Rh2CuAl9 [P-3m1] by HSE06 hybrid DFT → theoretical energy gap 0.00 eV
stannite-type Cu2ZnSiS4 by HSE06 hybrid DFT → theoretical direct gap Eg,dir 2.547 eV [experiment: Cu2ZnSiS4 (wurtz-stannite, Pmn21): smallest direct gap = 3.39 eV (single crystal, E perpendicular to c, extrapolated to 0 K, piezoreflectance)]
Sn2HfSiO8 [C2/m] by r2SCAN meta-GGA → E_f -2.56 eV per atom
Mn3ZnC [Pm-3m], +2.4% equibiaxial strain in (110), other strain components zero by HSE06 hybrid DFT → theoretical energy gap 0.00 eV